rearranged form of amorphous HfO2 with F, then modified (added HF: 0.8 per nm²), recoil ejection of OH from the surface, 11.13 eV of recoil energy imparted along the outward normal to the entire OH moiety, attached via 2 O–Hf bonds with its O lying 2.52 Å beneath the topmost atom, 1.19 nm² simulation cell, 0 K, single run; r2SCAN molecular dynamics (remark: a learned potential made the glass); ΔE_pot at 4.75 fs 0.65 eV; ΔE_pot at 9.24 fs 1.99 eV; ΔE_pot at 15.04 fs 4.16 eV; ΔE_pot at 21.6 fs 5.55 eV; ΔE_pot at 29.87 fs 5.90 eV; ΔE_pot at 40.35 fs 6.45 eV
Br-terminated Si(100)-(2×1) (one Br per dimer atom), one impact of a neutral 25 eV Xe atom, 0° incidence (along the normal), aimed 0.1 Å from the top Si atom, passing an Br 2.1 Å above the top at 0.77 Å and an Si at the top at 0.10 Å, slab temperature 0 K, depths from the uppermost host atom, positive into the slab; r2SCAN molecular dynamics (remark: one trajectory, not a mean); ΔE_pot at 675.3 fs 9.57 eV